DFT results

compound  system  method  remark  binding energy (positive if bound) relative to 2 separate atoms of interstitial F 8.4 Å into the GaAs (Fermi level at the CBM of GaAs) [eV]
V_As with 2 F added near the interface of Al$_2$O$_3$ on Ga-terminated GaAs(001)  1.7 Å into the GaAs from interface 1, the upper cation-terminated (001) face of GaAs against Al2O3  r²SCAN  one site in one model; the defect moves or rebonds away from this site; not checked against measurements  3.02